HSE06 (partly with r²SCAN force constants) + T-matrix and Boltzmann transport gives Be on Ga's site in ZnInGaO4 (R3m) (ordered model, charge -1, no free-carrier scattering, 1e20 defects/cm³, 300 K, relaxation-time approximation) (remark: the same calculation in r2SCAN missed its lab check on dopants that give free carriers; the defect's scattering is probably a little low; the real, disordered material conducts heat much less well) a Λ<sub>ph</sub> at 50% cumulative κ<sub>ph</sub> of 200 nm.